| Formula | Symmetry | System | Theory | Result |
|---|---|---|---|---|
| MgZr₃N | No. 47 | neutral Mg-on-Zr antisite (site 2 of 2), 30-atom cell | EV93 | density of states within about 0.4 eV of the Fermi level 0.635 states/eV per atom |
| (100) AgCuAl₂Se₄ surface | No. 121 | 5.6 Å film | MS0 | ionization potential 5.71 eV |